| Formula | Space group | Theory | Result |
|---|---|---|---|
| Zr-V-Fe compound ZrVFe | Imma | r2SCAN meta-GGA | colour CIELAB (L*) 82; colour CIELAB (a*) 0.00; colour CIELAB (b*) 5; colour CIELAB (C*) 5 |
| lead fluorosilicate | R-3m | r2SCAN meta-GGA | elastic constant (C11) 105 GPa; elastic constant (C12) 57.8 GPa; elastic constant (C13) 46.6 GPa; elastic constant (C33) 156 GPa; elastic constant (C44) 24.0 GPa; elastic constant (C14) 5.7 GPa |
| lanthanum platinum oxide La2PtO4 | Cmce | r2SCAN meta-GGA | bulk modulus 142 GPa |
| strontium nickel copper antimonide Sr2NiCu3Sb4 | P-4m2 | r2SCAN meta-GGA | wavelength (dip in reflectance) 620 nm; reflectance (dip in reflectance) 34 % |
| Rb2Pt3CmS6 | Fmmm | r2SCAN+rVV10 | formation energy with spin-orbit coupling -1.113 eV/atom; states at Fermi level with spin-orbit coupling 0.22 per eV per atom |
| BaAsSe2F | P-1 | r2SCAN+rVV10 | electron mass within layers 0.59 m_e; electron density of states mass 2.3 m_e; effective density of conduction states at 300 K 9e+19 per cm³; distance to the next conduction band 0.03 eV; hole mass 3.5 m_e; hole mass within layers 2.4 m_e |
| bismuth niobium telluride BiNb3Te3 | P6_3/m | r2SCAN+rVV10 | states at the Fermi level 0.36 per eV per atom |
| sodium lithium copper iodide NaLiCu2I4 | I-42m | r2SCAN meta-GGA | r2SCAN gap without the coupling 2.40 eV |
| Zr5GaSn3 | P63/mcm | r2SCAN meta-GGA | states at the Fermi level per eV per atom of its element (Zr 4d) 0.91; states at the Fermi level per eV per atom of its element (Ga 4s) 0.008; states at the Fermi level per eV per atom of its element (Ga 4p) 0.32; states at the Fermi level per eV per atom of its element (Sn 5s) 0.007; states at the Fermi level per eV per atom of its element (Sn 5p) 0.14 |
| Sc5SiS4 | I4/m | r2SCAN meta-GGA | interband ε2 (0.5 eV) 19; interband ε2 (0.75 eV) 6.6; interband ε2 (1 eV) 3.4; interband ε2 (1.25 eV) 2.2; interband ε2 (1.5 eV) 2.5; interband ε2 (2 eV) 5.8 |
| Mn-Pd-Au compound MnPdAu2 | P4/mmm | r2SCAN meta-GGA | sizes of spin moments (with spin-orbit coupling, Mn) 4.35 μB |
| Sr-Mg-Pt-In compound Sr2MgPt2In3 | Cm | r2SCAN meta-GGA | absorption of a small sphere in water (400 to 700 nm) 19 μm²/μm³; absorption of a small sphere in water (700 to 1350 nm) 6.5 μm²/μm³ |
| sodium neptunium tin iodide NaNpSn2I8 | P2/m | r2SCAN+U | magnetisation 0.090 T |
| yttrium americium nitride YAm3N4 | Cmmm | r2SCAN meta-GGA | energy of formation -1.45 eV per atom |
| C11H6AgNO4 | P-1 | HSE06 hybrid DFT | calculated band gap 3.40 eV |
| EuReH9 | Cmcm | r2SCAN meta-GGA | magnetisation 0.85 T |